formula; space group; system; theory; remark; result
polar orthorhombic (Pca21) Hf0.5Zr0.5O2 with Ti on 12.5% of the cation sites; -; ε_biax = 0%, (001) film, one Hf14Zr14Ti4O64 SQS, monodomain, axes: 1 long, 3 along P (P = 0 in fluorite); r2SCAN+rVV10; -; "clamped-ion piezoelectric stress constant e33 0.66 C/m²; e33 − e33^(0), with e33^(0) the clamped-ion term -2.90 C/m²; clamped-ion C33 442 GPa"
an O vacancy near the interface of amorphous HfO2 on amorphous InGaZn4O7; -; 6.7 Å into the amorphous InGaZn4O7 from interface 1; r²SCAN; "one site in one model; shallow levels aren't counted; a lower structure may be missing"; q for E_VBM ≤ EF ≤ E_CBM in a-InGaZn4O7 2 e
clean Mo(110) compared with amorphous SiO2 with an OH density of 4.1 nm⁻²; -; "initial uptake of bis(cyclopentadienyl)dihydridomolybdenum after the inhibitor acetylacetone (enol) (100 Pa; a layer with a one-molecule gap in each cell wherever it stays), precursor gas at 10 Pa"; transition-state theory on rev-vdW-DF2//r2SCAN+rVV10 (no better than guessing on published processes); "this method missed its lab check on sticking probabilities; first steps on ideal surfaces, not a film's selectivity; one patch of a glass that a learned potential made; the limits are for a further step that takes 1 s or no time; the slab has a lower form; this approach missed its lab check on selectivity; uptake on Mo(110) may be too high; uptake on SiO2 may be too high"; "lower bound on log10 of the ratio of uptake rates, Mo(110) to SiO2, at 150 °C -14.7; lower bound on log10 of the ratio of uptake rates, Mo(110) to SiO2, at 250 °C -12.0; upper limit of the log10 uptake-rate ratio Mo(110)/SiO2 at 150 °C -11.7; upper limit of the log10 uptake-rate ratio Mo(110)/SiO2 at 250 °C -9.6"
cubic HfN; Fm-3m; vacancy-mediated migration of platinum, substitutional on the Hf site, paired with V_Hf; optB86b-vdW on r2SCAN geometries; not checked against measurements; binding energy of the solute–vacancy pair (positive values mean binding) 0.63 eV
AlMe3 adsorbed on fluorinated anatase TiO2(101), with 5.2 terminal F and 5.2 bridging F per nm²; -; coverage 0.86 per nm², intact; RPBE-D3//r2SCAN+rVV10; "not checked against measurements; its spin isn't that in which it was relaxed; the gap nearly closes, so it's sensitive to the cell and method; counts from the monomer, though the vapour can be largely dimers; at best metastable, as a reacted form is lower in r2SCAN+rVV10"; adsorption energy (negative if bound) -0.68 eV
reaction Se(SH)2(g) + e⁻ → Se(SH)⁻(g) + SH(g); -; -; B2GP-PLYP-D3(BJ)//ωB97X-D3(BJ); not checked against measurements; thermochemical threshold Eth(0 K) 0.20 eV
Si0.5Ge0.5(100)-(2×1), with one H on each dimer atom; -; etch step (*Ge)2(*GeH)SiH + HF(g) → (*Ge)2SiHF + *GeH2 (HF breaking the Si-Ge dimer bond), at a site where one Si atom starts bonded to H at 1.49, Ge at 2.38, Ge at 2.39, Ge at 2.44 Å, 1.22 nm² cell; transition-state theory on rev-vdW-DF2//r2SCAN+rVV10; "r2SCAN+rVV10 missed its lab check on barriers; one random arrangement of the alloy"; "log10 of the rate per empty site in s⁻¹ for gas-phase reactant at 1 Torr crossing the barrier at 25 °C -15.4; log10 of the rate per empty site in s⁻¹ for gas-phase reactant at 1 Torr crossing the barrier at 250 °C -7.3; log10 of the rate per empty site in s⁻¹ for gas-phase reactant at 1 Torr crossing the barrier at 600 °C -2.9; common logarithm of the elementary-step rate constant in s⁻¹ at 25 °C, referenced to the adsorbed state -9.1; common logarithm of the elementary-step rate constant in s⁻¹ at 250 °C, referenced to the adsorbed state 0.0"
the aqueous oxidation of the Si-H bond of Si(GeH3)2(SiH3)-H (a cluster model of SiGe) by H2O2; -; 3 further explicit waters, etchant at 1 mol/L, multistep oxidation; ωB97M-V/SMD//B3LYP-D4; this method missed its lab check; "electronic energy ΔE of the prereaction complex referenced to the free reactants -24.7 kJ/mol; E_elec rel. to isolated reactants (TS1, Si-O formation, 2 × H transfer) 56.5 kJ/mol; electronic energy ΔE of the addition intermediate referenced to the free reactants 54.8 kJ/mol; electronic energy of the second transition state relative to the separated reactants (H-O forms, Si-H breaks and O-O breaks) 101.1 kJ/mol; electronic energy of the exit-channel complex relative to the separated-reactant asymptote -441.1 kJ/mol"
β-Si3N4(0001) with 6.0 NH2 and 6.0 NH per nm²; -; "C atom (in C2H7GaN; bonded to 3 H and C) of the adsorbed product of the step N-GaEt2* + NH3 → N-GaEt(NH2)* + C2H6 (earlier: GaEt3 binds at N-H and loses Et as C2H6), coverage 0.67 per nm²"; PBEsol ΔSCF on r2SCAN+rVV10 geometries; "not checked against measurements; the product may have lower forms"; C 1s core-level shift (CLS) referenced to the C atom with 3 H and one C as neighbors in an isolated GaEt3 molecule -1.45 eV
gas-phase reaction YCp3(CO) → YCp3 + CO; -; -; a collision-limit estimate on r2SCAN-D4//PBE0-D3(BJ); not checked against measurements; "log10 k∞ (s⁻¹), upper bound, 200 °C 11.0; log10 k∞ (s⁻¹), upper bound, 300 °C 12.1; log10 k∞ (s⁻¹), upper bound, 400 °C 12.8"
O at the coincidence interface of Rh(111) with O-terminated α-quartz SiO2(0001); -; substituting for Rh on the interface plane, one solute atom per 0.81 nm², matched at 13:4 surface cells, rotated by 13.9°, SiO2 strained by -1.5% and -1.5%; r²SCAN; "not checked against measurements; an idealized interface, with no sites tried inside the SiO2; the solute relaxes over 1 Å off that site"; segregation energy relative to an interstitial site in bulk Rh (negative = favorable segregation) -1.89 eV
zincite (ZnO); -; Pb_Zn; G0W0@r2SCAN + r2SCAN relaxation energies; "spin-orbit coupling matters here, and is left out; the host's gap may be too narrow; not converged with the cell's size; not checked against measurements"; "(+2/+1) CTL above the VBM 1.17 eV; (+1/0) CTL above the VBM 1.72 eV"
reaction SiCl3CH3(a) → SiCl2CH3(a) + Cl(a) on PtSi(011), Si termination, b < a < c axis convention; -; -; r2SCAN+rVV10//rev-vdW-DF2; the same calculation in rev-vdW-DF2 missed its lab check; "reaction barrier measured from the adsorbed reactant 0.66 eV; ETS relative to the gas-phase reactant 0.21 eV"
cubic Y2O3; -; Al_i; r²SCAN; this charge state isn't settled; "Al–O nearest-neighbour bond length for charge +2 1.74 Å; Al–O nearest-neighbour bond length for charge 0 1.86 Å; Al–O nearest-neighbour bond length for charge -1 1.82 Å"
amorphous Ta2O5 with 4.7 OH/nm²; -; "reaction O-H* + MoO2Cl2 → O-MoOCl2(OH)* at a full inhibitor layer of ethanol (bound by EtOH + OH* → C2H5O* + H2O; 4.7 per nm²), less one molecule per cell,, 1.27 nm² supercell"; r2SCAN+rVV10; "not checked against measurements; one patch of a glass that a learned potential made; the slab has a lower form"; "TS energy relative to separated reactants -0.53 eV; activation energy from the adsorbed state 0.69 eV; increase in TS energy caused by the inhibitor, relative to the uninhibited surface, each at its best site 1.12 eV; reaction energy to the adsorbed products, relative to the separated reactants -0.73 eV"
orthorhombic Ni2Si; Pnma; Ti_Ni, Ni (4c), 1NN: Si, 2.29 Å; LAK + defect scattering theory; not checked against measurements; average residual resistivity per at.% over crystal directions, dilute limit 42.7 μΩ cm per at.%
gas-phase ion-pair formation e⁻ + MoMeF2 → MoMeF⁺ + F⁻ + e⁻; -; -; CCSD(T)//ωB97X-D3(BJ); not checked against measurements; thermochemical threshold Eth(0 K) 10.21 eV
amorphous MoO3 with an OH density of 4.1 nm⁻², as a model of native Mo oxide; -; "MoCl5 adsorbed on a full inhibitor layer of ethanol (bound by EtOH + OH* → C2H5O* + H2O; 3.4 per nm²), 1.46 nm² supercell"; transition-state theory on optB88-vdW//r2SCAN+rVV10; "not checked against measurements; one patch of a glass that a learned potential made; with estimated vibrations"; "Ea(molecular desorption, 400 °C) in the Arrhenius rate law 1.41 eV; log10(k_des/s⁻¹) for molecular desorption at 250 °C 3.8; log10(k_des/s⁻¹) for molecular desorption at 400 °C 6.8; log10(k_des/s⁻¹) for molecular desorption at 550 °C 8.7"
antipolar Pbca-HfO2 with 6.25% Ce on the cation sublattice and sequential dopant filling of adjacent (010) cation planes (indexed in the polar cell); -; Hf30Ce2O64 supercell, zero stress; HSE06 on r2SCAN+rVV10 geometries; not checked against measurements; ΔE relative to the polar Pca2_1 phase -10.1 meV per formula unit
CCO adsorbed on Ir(111) with a precoverage of 3.9 CO nm⁻²; -; surface cell area 1.03 nm²; rev-vdW-DF2; -; "q_ads (Bader) -0.30 e; ΔΦ_ads -0.06 eV; upper end of the adsorbate's harmonic vibrational spectrum 2081 cm^-1"
bare Si(100) in the p(2×2) buckled-dimer reconstruction; -; Si atom (bonded to 2 H and 2 N, and to Si of the surface) of intact adsorbed SiH2(NMe2)2, coverage 0.85 × 10¹⁴ cm⁻²; r2SCAN on r2SCAN+rVV10 geometries; partly dissociated, with a bond stretched by over 18%; "Bader charge on Si in the ground state 1.87 e; atoms-in-molecules (AIM) charge on Si with the core vacancy present and its charge counted 0.90 e; Bader electrons gained by the adsorbate upon core-hole creation (overestimates the charge transfer) 0.78"
low-density a-InGaZnO4 model with ρ = 5.24 g·cm⁻³; -; O atom (bonded to 4 In at 2.06 to 2.64 Å), pristine, quenched model 3; HSE06 on r2SCAN geometries; "such values missed their lab check; a learned potential made the glass"; ¹⁷O NMR quadrupolar coupling parameter C_Q 2.71 MHz
three-layer MoSe2/MoSe2/WSe2 van der Waals heterostructure in the AbA CaC AcA configuration (listed from the bottom up); -; site order bottom to top, uppercase = anion, coherently strained layers; r2SCAN+rVV10; not checked against measurements; calculated band gap 1.22 eV
RhCl* dissociation to Rh* and Cl* on the Rh(211) surface; -; -; RPBE//rev-vdW-DF2; -; reaction barrier measured from the adsorbed reactant 0.20 eV